compound	case	functional	remark	⁹¹Zr Fermi contact term A_iso [MHz]
baddeleyite (zirconium oxide)	defect pair of Zr-site Ga and Zr-site Sc, charge -1, spin 1/2, about C1 symmetry, nucleus: Zr with 7 O at 2.05 to 2.29 Å, 4.75 Å from the atom with the most spin	DFT-HSE06	this charge is never the stable one; the isotropic part is numerically unsure by about 3 MHz; the isotropic part lacks core polarization	-0.66